DFT results

monoclinic Mg2MoO4(SeO3) in P21, no. 4 was studied in HSE06, where its theoretical band gap equals 5.33 eV.
monoclinic CaBi2TcO6 in P21/c, no. 14 was studied in r2SCAN, where its distance to the next valence band of its spin equals 0.06 eV.
Within r2SCAN, orthorhombic Y2GeP in Cmcm, no. 63 is found to have a mean interband ε2 from 800 to 2500 nm of 13.
orthorhombic Sr2IrSi3 in Fmmm, no. 69 was studied in r2SCAN, where its interband ε2 (3 eV) equals 11 and its interband ε2 (5 eV) equals 4.8.
orthorhombic Co3Ta2Se8 in Pbam, no. 55 was studied in r2SCAN, where its net magnetic moment equals 0.23 μB/atom.
tetragonal Mg2Pt4Cu2B in I4/mmm, no. 139 was studied in r2SCAN, where its interband ε2 (0.5 eV) equals 77, its interband ε2 (0.75 eV) equals 42, its interband ε2 (1 eV) equals 23, its interband ε2 (1.25 eV) equals 16, its interband ε2 (1.5 eV) equals 18 and its interband ε2 (2 eV) equals 16.
Within r2SCAN, monoclinic Bi4V2O11 in Cm, no. 8 is found to have an electrons per atom (filled shells, O 2p) of 4.9 and a band centre from the valence band top (filled shells, O 2p) of -2.56 eV.
monoclinic BaSr2CaSe4 in P2/m, no. 10 was studied in r²SCAN+rVV10, where its mean electron effective mass equals 0.42 m_e.
Within r2SCAN, monoclinic rhodium ditelluride (RhTe2) in C2/m, no. 12 is found to have a resistivity times mean free path along worst axis of 176 ×10⁻¹⁶ Ω m².
Within r2SCAN, cubic Nb6Co16Ge7 in Fm-3m, no. 225 is found to have an electrons per atom (filled shells, Ge 4p) of 3.2 and a band centre from the Fermi level (filled shells, Ge 4p) of -4.62 eV.
monoclinic RhAu2Sn4 in C2/m, no. 12 was studied in r2SCAN, where its volume equals 22.5 Å³/atom.
Within r²SCAN+U, trigonal MgCoRuO6 in P-31c, no. 163 is found to have a net magnetic moment of 0.11 μB/atom.